First-principles data

formula	symmetry	case	functional	formation energy per atom [eV/atom]
F2 S1 Sn1	#129	-	r2SCAN+rVV10	-1.82
Sr2RhSe3F	Pnma	-	r²SCAN	-1.96
P3 Re2 Ru1	#62	-	r2SCAN+rVV10	-0.43
Mg1 P12 Pd9	#14	NM calculation	r2SCAN+rVV10	-0.47